Computed values

At the r2SCAN level, CoTiSi in P31m shows a unit cell dimension a of 5.970 Å and a c lattice constant of 3.705 Å.
According to r2SCAN, Pd<sub>5</sub>Fe<sub>4</sub> in I4/mmm has a min. optical phonon freq. at Γ (imag. as negative) of 60.83 1/cm.
According to HSE06, the (11-20) surface of NiAgCu2 in R3m (7.9 Å film) has a computed band gap of 0.0 eV.
At the AM05 level, v<sub>La</sub><sup>0</sup> (20-fold site) in Al<sub>7</sub>Ag<sub>2</sub>La<sub>3</sub> in R-3m (48-atom supercell, referenced to the pure elements) (remark: doubtful: it includes the strain energy of another functional's geometry) shows a formation enthalpy of 3.6 eV.
At the HSE06 level, MnBaF<sub>4</sub> in Cmc2<sub>1</sub> (remark: not the ground state; doubtful: two programs disagree under PBEsol) shows a computed band gap of 4.3 eV.
At the LDA level, N<sub>i</sub><sup>0</sup> in InIr<sub>2</sub>O<sub>6</sub> in P-31m (27-atom supercell, referenced to the pure elements) (remark: doubtful: it includes the strain energy of another functional's geometry) shows a formation enthalpy of 1.7 eV.
According to HSE06, the (100) surface of VMnSb<sub>2</sub>O<sub>8</sub> in Cmmm (slab thickness = 9.7 Å) has a magnetic moment of 0.3 μB/atom.
According to r2SCAN+rVV10, W<sub>2</sub>MoTaSe<sub>8</sub> in Pmm2 (remark: doubtful: it includes the strain energy of another functional's geometry) has a formation energy per atom of -0.7 eV per atom.
At the AM05 level, Mg<sub>Cu</sub><sup>0</sup> in CuIrMg<sub>4</sub> in P4/mmm (24-atom supercell, referenced to the pure elements) (remark: doubtful: it includes the strain energy of another functional's geometry) shows a formation enthalpy of 0.6 eV.
According to r2SCAN, Va<sub>V</sub><sup>0</sup> (12-fold site) in CrV<sub>5</sub> in P6<sub>3</sub>/mmc (supercell of 36 atoms, under vanadium-rich conditions) has a formation enthalpy of 2.4 eV.
At the EV93 level, v<sub>Ni</sub><sup>0</sup> (site 5 of 5) in Ni<sub>5</sub>Pd<sub>2</sub>Pt in Pmm2 (32-atom supercell) shows a density of states N(E) averaged over approximately E<sub>F</sub> ± 0.4 eV of 1.360 states/eV per atom, a degree of spin polarisation around E<sub>F</sub> of -63.49 %, a cell spin magnetic moment of 18.41 μ_B and a maximum local spin moment of 0.852 μ_B.
At the HSEsol level, the (001) surface of Hf2CrN3 in Immm (4.6 Å film) shows a magnetic moment of 0.6 μB/atom.
According to PBEsol, the (110) surface of Mg2YAg in F-43m (12.4 Å film) has an electron work function of 3.7 eV.
At the HSE06 level, Ga<sub>N</sub> in PtN<sub>2</sub> in Pa-3 (on 1 of 16 sublattice sites) shows an energy of substitution of 4.2 eV.
At the HSE06 level, Li<sub>Ru</sub> in orthorhombic RuB<sub>2</sub> (on 1 of 8 sublattice sites) shows a density of states N(E) averaged over approximately E<sub>F</sub> ± 0.4 eV of 0.143 states/eV per atom.
At the PBEsol level, the (100) surface of beta-PbO<sub>2</sub> in P4<sub>2</sub>/mnm (slab thickness = 7.5 Å) shows a specific surface energy of 0.8 J/m^2.